First-principles data

harmonic transition-state theory on r2SCAN+rVV10//rev-vdW-DF2 gives the reaction CH3C(C)CHC(C)CH* → CH3C(C)CHC(C)C* + H* on Ru(0001) (remark: the same calculation in rev-vdW-DF2 missed its lab check on barriers) a log10 k_fwd (s⁻¹) at 200 °C of 8.2, a log10 k_fwd (s⁻¹) at 300 °C of 9.1, a log10 k_fwd (s⁻¹) at 400 °C of 9.7 and a lg(k_rev/s⁻¹) at 300 °C, site-normalised, unit coverages of 7.9.